Computed values

Q: What does r²SCAN give for Co₉Fe₅NiSi₅ in No. 4?
A: The bulk modulus is 219 GPa.

Task: estimate the r²SCAN result for Ba₂KO₉Ta₂V in No. 164.
Answer: bulk modulus 174 GPa

Task: estimate the r2SCAN+rVV10 result for F₁₆MoO₂Sn₃Te₃ in No. 5.
Answer: bulk modulus 24 GPa

Q: What does r²SCAN give for As₂Ge₂O₇ in No. 2?
A: The bulk modulus is 10 GPa.

Q: What does r²SCAN give for Gd₁₀Lu₃O₂₄Sc₃ in No. 146?
A: The bulk modulus is 149 GPa.

Task: estimate the r²SCAN result for Ni₃Pt₂Te in No. 129.
Answer: bulk modulus 57 GPa

Task: estimate the r2SCAN+rVV10 result for AsInMgTe in No. 164.
Answer: bulk modulus 52 GPa

Task: estimate the r²SCAN result for O₅V₂ in No. 75.
Answer: bulk modulus 30 GPa
In experiments on O5V2 (Pmmn), the bulk modulus is 50 GPa.

Q: What does r2SCAN+rVV10 give for IK in No. 221?
A: The bulk modulus is 17 GPa.
When it is measured, the bulk modulus is 24.2 GPa (8-coordinate, high-pressure phase).

Task: estimate the r2SCAN+rVV10 result for BaZn2As2 in P-3m1.
Answer: bulk modulus 60 GPa

Q: What does r²SCAN give for HgO₂₈Ru₈Tl₇ in No. 166?
A: The bulk modulus is 172 GPa.

Q: What does r²SCAN give for AuGaMg in No. 189?
A: The bulk modulus is 88 GPa.

Task: estimate the PBEsol result for BeIr₂Si in No. 123.
Answer: bulk modulus 283 GPa

Task: estimate the r2SCAN+rVV10 result for Cd₂GeTe₄ in No. 111.
Answer: bulk modulus 32 GPa

Task: estimate the r2SCAN+rVV10 result for AlNaTe₂ in No. 146.
Answer: bulk modulus 13 GPa

Q: What does r²SCAN give for O₂Ti in No. 61?
A: The bulk modulus is 218 GPa.
When O2Ti (phase not stated) is measured, the bulk modulus is 214 GPa.

Task: estimate the r²SCAN result for Ge₄Y₃ in No. 63.
Answer: bulk modulus 80 GPa

Q: What does r²SCAN give for Be₃Mo₂Si in No. 212?
A: The bulk modulus is 217 GPa.

Task: estimate the r2SCAN+D4 result for Nb2TeSe3I4 in P1.
Answer: bulk modulus 20 GPa

Q: What does r²SCAN give for LiO₂Rb in No. 12?
A: The bulk modulus is 44 GPa.

Task: estimate the r2SCAN+rVV10 result for Mg4TeSe2S in Pmm2.
Answer: bulk modulus 49 GPa

Task: estimate the r²SCAN result for NaPdSi in No. 129.
Answer: bulk modulus 48 GPa

Task: estimate the r²SCAN result for RbS₃Zr₂ in No. 164.
Answer: bulk modulus 74 GPa

Q: What does r²SCAN give for Ca₂N₃V in No. 15?
A: The bulk modulus is 103 GPa.